First-principles data

a-SiO2 terminated by OH at an areal density of 4.1 nm⁻², band of the antisymmetric Si-C stretch of CH3 bonded to Si (mixed with the skeletal bend at Si bonded to two C, Cl and O; one mode per cell) at the reacting site after the step O-H* + SiMe3Cl → O-SiMe2Cl* + CH4, computational cell 1.5 nm² in area by rev-vdW-DF2 (remark: not checked against measurements; one small patch, and a learned potential made the glass; the product may have lower forms) → infrared intensity (per cell, field normal to the surface) 3.3 km/mol